When the decomposition of adsorbed SiCl₂OCH(CH₂N(CH₃)₂)(CH₃) to adsorbed dmap and SiCl₂ on Ni-terminated δ-phase Ni₂Si(100) (lattice parameters b < a < c) (dmap: 1-dimethylamino-2-propoxide) is calculated with RPBE//rev-vdW-DF2 (remark: not checked against measurements), the reaction energy (each species adsorbed separately) is 0.46 eV.